Se vacancy with added F near the interface of amorphous HfO2 on monolayer WSe2, 1.6 Å from interface 1 in monolayer WSe<sub>2</sub> | HISS (remark: one site in one model; one charge is only metastable; includes a wider rearrangement of the stack; its depth differs with its charge; the same calculation in HSE06 missed its lab check) | 0/-1 transition energy above the valence-band top of single-layer WSe<sub>2</sub> -0.09 eV
amorphous Al<sub>2</sub>O<sub>3</sub> surface with OH at an areal density of 7.2 nm⁻², surface O atom (bonded to H and Al, and to B of the adsorbate; 0.5 Å below the adsorbate-free surface's top heavy atom) beside reacted B2H6 (rearranged), at a coverage of 0.90/nm² | r2SCAN on r2SCAN+rVV10 geometries (remark: one small patch, and a learned potential made the glass; the surface is metastable, as it has a lower form; other products may be lower) | ground-state Bader charge of O -1.48 e | final-state Bader charge of O, including the core-hole charge -0.91 e
aqueous reaction H3PO4 + [Al(OH)3(NH2)]⁻ → NH3 + [P(O)(OH)2(OAl(OH)3)]⁻, 1 molar in pure water, molecules treated as undissociated, explicit solvent omitted | LC-ωPBE-D3(BJ)/SMD//B3LYP-D4 (remark: checked against only a few measurements) | free-energy change ΔG from reactants to products at 25 °C -134.1 kJ/mol
Mg-Nb co-doped wurtzite GaN with 8.33% Mg and 4.17% Nb on the cation sites, zero stress, single Ga<sub>42</sub>Mg<sub>4</sub>Nb<sub>2</sub>N<sub>48</sub> SQS, homogeneous polarization switching via the nonpolar h-BN-like phase | HSE06 on r2SCAN+rVV10 geometries (remark: not checked against measurements) | barrier height for polarization switching 391.6 meV per formula unit
C<sub>2</sub>H<sub>2</sub>* dissociation to 2 CH* on W(110) | RPBE//rev-vdW-DF2 (remark: not checked against measurements) | energy of reaction with all species adsorbed separately -0.24 eV
SiH<sub>3</sub>* dissociation into SiH<sub>2</sub>* + H* on ScSi(010) (Sc/Si termination, c < a < b setting) | harmonic transition-state theory on rev-vdW-DF2 (remark: this method missed its lab check on barriers; the program warned about an electronic state) | log10 of the reverse rate coefficient in s⁻¹ per surface site at 300 °C, for unit coverages of the reacting species 9.1
coherent epitaxial Fe layer on an fcc Co(110) substrate, 2 ML film | r2SCAN+rVV10 | work function 3.86 eV | minimum first-layer–substrate Co distance 2.53 Å | Bader partial charge per atom in the first layer 0.05 e | surface-layer spin moment per atom, magnitude, from Hirshfeld analysis 3.20 Bohr magnetons | d-band center (ε<sub>d</sub>) of the topmost layer relative to E<sub>F</sub> -1.50 eV
amorphous InGaZnO4, In atom (bonded to 6 O; 3.03 Å from the defect) at interstitial H (charge +1; as a hydroxyl; nearest metals In at 2.4 Å, In at 2.6 Å, Ga at 2.9 Å, In at 3.0 Å and Ga at 3.1 Å) | r²SCAN (remark: not checked against measurements; a learned potential made the glass; without the cell's charged background, about 0.2 eV higher per unit of positive charge; with the core hole its sign may differ) | initial-state In 1s core-level binding energy shift relative to the In average in the defect-free film -0.29 eV | initial-state In 1s core-level shift (CLS) from the same atom's binding energy in the pristine structure 0.06 eV
amorphous oxide with a metal composition of In:Ga:Zn = 3:1:2, O atom (bonded to 3 In and 1 Zn at 1.98 to 2.24 Å), defect-free, melt-quenched sample 2 | HSE06 on r2SCAN geometries (remark: such values missed their lab check; a learned potential made the glass) | C_Q(¹⁷O) 2.37 MHz
Lu-substituted ZnO (P63mc, Zn-site dopant fraction 2.78%, dopant concentration 1.2×10²¹ cm⁻³), periodic dopants in charge state q = 0, undoped lattice parameters from r2SCAN, w/o SOC | r²SCAN (remark: not checked against measurements) | band velocity renormalization v/v<sub>undoped</sub> at the Fermi surface (corrected for Brillouin-zone folding) 1 | Bloch character of the unfolded band at the Fermi energy 99 % | Lu-projected weight of the band at E<sub>F</sub> 1.4 % | pre-doping band weight on the replaced atom at E<sub>F</sub> 1.2 %
MoC (space group P-6m2), interstitial hydrogen (H<sub>i</sub>) diffusion, highest saddle point for 3D diffusion, H coordinated by 1 C, host C displaced from lattice sites | r²SCAN | Bader charge on H -0.25 e | volume of the H atom's Bader basin 2.4 Å³
V_Se point defect in a suspended 2H-MoSe<sub>2</sub> monolayer | r2SCAN+rVV10 | charge state with the lowest formation energy at midgap E<sub>F</sub> 0.00 e
CdSe (space group F-43m), shifted antiphase boundary on (110), after sliding sideways from the ideal structure, repeated every 30 Å | TASK on r2SCAN geometries (remark: not checked against measurements; a shift away from the gap comes only from the repetition) | calculated band gap reduction 0.061 eV | valence band maximum relative to that of the perfect crystal 0.119 eV | ΔE<sub>c</sub> relative to the perfect crystal (positive = higher in energy) 0.057 eV
amorphous In-Zn oxide (In:Zn = 1:1), O atom (bonded to 2 In and 2 Zn; 2.69 Å from the defect) at an O vacancy holding one H (charge -1; as H on metal; the missing O was bonded to 4 In; nearest metals In at 1.9 Å, In at 2.1 Å, In at 2.3 Å, In at 2.6 Å and Zn at 3.1 Å) | HSE06 on r2SCAN geometries (remark: such values missed their lab check; a learned potential made the glass; it may ionize in a larger cell; metals trap two of the electrons, and in HSE06 such forms are almost never as stable as charge +1) | C_Q(¹⁷O) -3.41 MHz
O<sub>3</sub> adsorbed on the clean p(2×2) Si<sub>0.5</sub>Ge<sub>0.5</sub>(100) surface with buckled dimers, 0.82 intact molecules per nm² | r2SCAN+rVV10 (remark: one random arrangement of the alloy; at best metastable, as a reacted form is lower in r2SCAN+rVV10) | net charge of the adsorbed species by Bader partitioning -1.48 e | adsorbate-induced shift of the vacuum level 0.50 eV
low quartz (SiO<sub>2</sub>), C<sub>Si</sub>–Cu<sub>i</sub>, charge +1, atom: C with 4 O at 1.36 to 1.45 Å, part of the defect | r2SCAN ΔSCF (remark: such values missed their lab check) | C 1s core-level binding energy shift relative to substitutional C on the Si site in charge state 0 1.03 eV | initial-state C 1s binding-energy shift with respect to the C_Si defect with charge 0 1.20 eV | final-state contribution to the C 1s core-level shift relative to C on the Si site in charge state 0 -0.17 eV